Simulation summary

Cs2IrCl4Br2 (I4/mmm), (100) surface, 7.4 Å film by DFT-HSE06 (remark: doubtful: the cells may be in different spin or electronic states, so their differences needn't come from the stated change) → ionization energy 6.97 eV
CdHgS$_{2}$ (Pna2$_{1}$, No. 33), $\mathrm{Au_{Hg}}$ defect, 1 in 8 by DFT-HSE06 (remark: doubtful: the run may have ended in a false, metastable or unconverged electronic or spin state) → calculated widest gap near the Fermi level 0.844 eV
Hf4S5Se2Te (Cm) by HSE06+D3(BJ) (remark: doubtful: the average over energy may be far from the value at the Fermi level itself, and can even change the other way) → density of states within about 0.4 eV of the Fermi level 0.067 states/eV per atom
LiCoPO4 (C2/c), neutral Li-on-P antisite, 42-atom cell by DFT-r2SCAN → mean outward shift of the defect site's first shell of neighbours 0.276 Å, largest shift of a host atom 0.699 Å
Co$_{5}$InAl$_{4}$(101) surface (P4/mmm, No. 123), 8.4 Å film by DFT-r2SCAN → surface energy 2.18 J/m2
CsCl-type LaTl (Pm$\bar{3}$m, No. 221), neutral $\mathrm{B_{i}}$ defect, 32-atom cell, La-rich by PET-MAD-S 1.6 (machine-learned potential) → formation energy 1.25 eV
AlB2-type yttrium disilicide by MS-B86bl → density of states within about 0.4 eV of the Fermi level 0.525 states/eV per atom
LaRhNiSi$_{2}$ (I$\bar{4}$m2, No. 119) by MACE-MPA-0 (machine-learned potential) (remark: without LO-TO splitting) → highest zone-center phonon frequency 310 cm-1
InGaAl₂Sb₄ (Amm2), neutral Ga on the Al site (Ga_Al) (site 2 of 2), 32-atom supercell by DFT-r2SCAN → calculated widest gap near the Fermi level 0.737 eV, calculated gap between filled and empty levels 0.737 eV
Pt$_{4}$SSe$_{2}$Te$_{5}$ (P3m1, No. 156), neutral $\mathrm{V_{Se}}$ defect (site 2 of 2), 36-atom cell by optB88-vdW → density of states within about 0.4 eV of the Fermi level 0.392 states/eV per atom
Ba2FeNbO6 (P4/mmm), Ti substituting for Nb, 1 in 4 by DFT-r2SCAN (remark: not the ground state) → density of states within about 0.4 eV of the Fermi level 0.059 states/eV per atom, spin polarisation near the Fermi level 37.96 %, net spin moment of the cell 19 μB, largest spin moment on one atom 3.894 μB
HgTl$_{2}$SnI$_{4}$(010) surface (C2/m, No. 12), 9.3 Å film by HSE12s → calculated band gap 2.76 eV
elpasolite K$_{2}$NaCrF$_{6}$(110) surface, 11.7 Å film by DFT-r2SCAN → surface energy 0.54 J/m2
TiCo$_{3}$Al$_{2}$(110) surface (P4/mmm, No. 123), 4.1 Å film by DFT-PBEsol → surface energy 2.23 J/m2
Mg2NiO3 (P-3m1), (11-20) surface, 8.9 Å film by r2SCAN+rVV10 → net magnetic moment 0.33 μB/atom
V$_{3}$B$_{3}$C(001) surface (Cmcm, No. 63), 4.4 Å film by DFT-r2SCAN → surface energy 3.64 J/m2
YRh$_{2}$GaSi (P4/nmm, No. 129), neutral $\mathrm{Ga_{i}}$ defect, 30-atom cell by DFT-HSE06 → density of states within about 0.4 eV of the Fermi level 0.294 states/eV per atom
triclinic cupric tungstate(110) surface (P$\bar{1}$, No. 2), 10.3 Å film by HISS (remark: not the ground state) → calculated band gap 3.91 eV; vs experiment: bulk CuWO4 (P-1): band gap 2.3 eV
WMoS$_{2}$Se$_{2}$ (C2/m, No. 12) by SevenNet-l3i5+D3(BJ) (machine-learned potential) → lowest optical phonon at the zone centre (negative if imaginary) 26.88 cm⁻¹
δ-yttrium(II) hydride (Fm$\bar{3}$m, No. 225) by DFT-PBEsol → density of states within about 0.4 eV of the Fermi level 0.212 states/eV per atom
Ba$_{5}$V$_{5}$O$_{14}$ (P$\bar{3}$m1, No. 164), $\mathrm{Bi_{V}}$ defect (site 2 of 3), 1 in 5 by DFT-r2SCAN (remark: doubtful) → spin polarisation near the Fermi level 87.92 %, net spin moment of the cell 1 μB
MgZn$_{2}$(001) surface (C2/c, No. 15), 9.6 Å film by DFT-r2SCAN → surface energy 0.52 J/m2
CaNiGa4 (Pmma), (001) surface, 20.5 Å film by DFT-HSE06 → work function 3.27 eV
PtCu$_{8}$ (I4/mmm, No. 139), neutral $\mathrm{O_{i}}$ defect, 27-atom cell, from the pure elements by BEEF-vdW (remark: doubtful: it includes the strain energy of another functional's geometry) → formation energy 0.92 eV